DFT results

crystal, theory, nearest-neighbor Ru distance at the saddle point of the minimum-barrier hop [Å], "height h at the TS of the most favorable hop, above the top atom of the clean surface [Å]", QTAIM (Bader) charge at the saddle point of the lowest-barrier hop [e], size of the adatom's Hirshfeld spin moment at the activated state of the easiest hop [Bohr magnetons]
a single B adatom on Ru(0001), r²SCAN+rVV10, 1.94, 1.27, 0.08, 0.00